Task: estimate the HSE06 result for an Al atom occupying a Ti lattice site complexed with the H interstitial in rutile (TiO2) (charge +1, spin 1/2, about C1 symmetry, nucleus: Ti with 6 O at 1.83 to 2.16 Å, 2.14 Å from the atom with the most spin).
Answer: isotropic hyperfine parameter a for ⁴⁷Ti 3.09 MHz, ⁴⁷Ti anisotropic hyperfine coupling b (A∥ = a + 2b) -0.20 MHz, nuclear quadrupole coupling constant C_Q of ⁴⁷Ti 19.3 MHz, asymmetry parameter η 0.59, ∫(ρ↑ − ρ↓) dV over the atom's Voronoi cell -0.017 electrons and net s-electron spin within the atom's projector augmented-wave sphere -0.001 electrons